Simulation summary

Pd₇Te in Fm3̄m, #225 / r2SCAN meta-GGA / calculated density: 11.56 g/cm^3 / energy above the lowest-energy combination of other phases: 40 meV per atom / cohesive energy (E_coh): 3.99 eV atom⁻¹ / electronic DOS g(EF): 1.29 per eV per atom
Zr₂₄P₈H in P2, #3 / r2SCAN+rVV10 / modulus of rigidity: 71 GPa / E-modulus: 182 GPa
ZnBa₃O₄ in Pnma, #62 / HSE06 hybrid DFT / theoretical minimum direct band gap: 4.42 eV / theoretical energy gap including spin-orbit interaction: 4.42 eV
Al₂SeO₆ in Pnnm, #58 / the study of doping limits (r2SCAN+rVV10, against HSE06's band edges) / p-type pinning level E_pin − E_VBM: 0.76 eV
spinel CdY₂Se₄ in Fd3̄m, #227 / r2SCAN meta-GGA / average volume per atom: 29 A^3/atom
NiScLu₂C₄ in Immm, #71 / r2SCAN meta-GGA / average volume per atom: 12 A^3/atom
gamma''-FeN, treated as non-magnetic / r2SCAN meta-GGA / formation energy per atom: 0.0 eV atom⁻¹
ScBiSe₃ in P2₁/m, #11 / r2SCANh / average volume per atom: 28 A^3/atom
TbCu4Au in F-43m / r2SCAN meta-GGA (remark: 4f moments left out) / net magnetization: 0.0 μB per atom
In₂BaTe₄ in Cccm, #66 / r2SCAN, harmonic / frequency of the lowest-lying optic mode at the Brillouin-zone centre (r²SCAN, imaginary taken as negative): 30 cm⁻¹ / r2SCAN wavenumber of the highest optical mode at Γ excluding the non-analytical term: 193 cm⁻¹ / lowest cell-doubling phonon frequency (r2SCAN, negative if imaginary): 18 cm⁻¹ / wavenumber of the largest imaginary mode at the r²SCAN level (written as negative, 0 if absent): 0 cm⁻¹ / ω_max (r2SCAN): 193 cm⁻¹ / first moment of the normalized r2SCAN phonon density of states: 95 cm⁻¹
AlIn₂Sb₃ in I4̄m2, #119, point defect Asᵢ / the study of a defect (r2SCAN+rVV10, against HSE06's band edges) / ΔEf of the defect at midgap under optimal growth conditions for its formation: 2.87 eV / formation energy of the interstitial with the Fermi level at midgap, referenced to the pure element: 2.14 eV
PdTb₂BaO₅ in P4/mbm, #127 / HSE06 hybrid DFT (remark: 4f levels left out) / theoretical minimum direct band gap: 4.07 eV